[HSE06@PBE] α-quartz SiO₂ [P3₂21, no. 154], -1.2% uniaxial strain along [0001]: theoretical bandgap energy = 7.69 eV; vs experiment: unstrained SiO2 (quartz, P3121): band gap 9.0 eV (approximate)
[AM05] Ta₄NbVN₆ [P6̄, no. 174], at 5 GPa: theoretical bandgap energy = 0.00 eV
[LAK] ordered W₀.₅Mo₀.₅O₃ [P4cc, no. 103]: theoretical bandgap energy = 1.28 eV
[DFT (PBE)] TiNbO4 [Pca21]: theoretical bandgap energy = 0.00 eV
[DFT (PBE)] MgCdZn₈Se₁₀ [P3m1, no. 156], +3% biaxial strain in the (10-10) plane: theoretical bandgap energy = 0.68 eV
[WC] ordered Sn₀.₂Si₀.₈C [P3m1, no. 156], -1.2% biaxial strain in the (0001) plane: theoretical bandgap energy = 0.44 eV
[AM05] WNi₂Al [Fm3̄m, no. 225]: theoretical bandgap energy = 0.00 eV
[DFT (PBE)] Ag₂NiSn [Pmn2₁, no. 31], -2.4% biaxial strain in the (010) plane: theoretical bandgap energy = 0.00 eV